Calculated properties

transition-state theory on optB88-vdW//r2SCAN+rVV10 (no better than guessing on published processes) predicts that the initial uptake of RuO4 after the inhibitor 1-hexyne (100 Pa; a full layer wherever it stays) on bare Cu(111) vs. methylated a-SiO₂ as a SiOCH model (2.8 nm⁻² Si-CH₃, 1.4 nm⁻² OH) (P_prec = 10 Pa) (remark: r2SCAN+rVV10 missed its lab check on sticking probabilities; first steps on ideal surfaces, not a film's selectivity; one patch of a glass that a learned potential made; the slab may have a lower form; this approach missed its lab check on selectivity; uptake on Cu(111) is rough; uptake on SiOCH may be too low) has a log10 of the uptake rate ratio of Cu(111) to SiOCH at 150 °C of 12.0 and a log10 of the uptake rate ratio of Cu(111) to SiOCH at 250 °C of 4.2.